Calculated properties

Q: What does r²SCAN give for Na3CrO4 in P-42m?
A: The computed min. direct gap is 0.45 eV.

Task: estimate the r2SCAN+U result for Pb2ThO4 in I4/mmm.
Answer: computed min. direct gap 2.33 eV

Q: What does HSE give for Zn16S17 in C2?
A: The computed min. direct gap is 2.73 eV, the crystallographic density D_x is 3.98 g/cm³ and the energy above the lowest-energy combination of other phases is 67 meV atom⁻¹.

Q: What does HSE give for Li4HgGe2O7 in Cc?
A: The computed min. direct gap is 3.76 eV.

Task: estimate the HSEsol result for ZnGaPS in Pca21.
Answer: computed min. direct gap 3.04 eV, computed band gap including spin-orbit coupling 2.91 eV, crystallographic density D_x 4.18 g/cm³ and energy above the lowest-energy combination of other phases 36 meV atom⁻¹

Q: What does HSE give for 2H-YCuO2?
A: The computed min. direct gap is 4.08 eV.

Task: estimate the HSE result for CuZn2GaTe4 in I-42m.
Answer: computed min. direct gap 1.75 eV and computed band gap including spin-orbit coupling 1.49 eV

Q: What does r2SCAN+rVV10 give for chalcopyrite MgSnSb2?
A: The computed min. direct gap is 0.80 eV.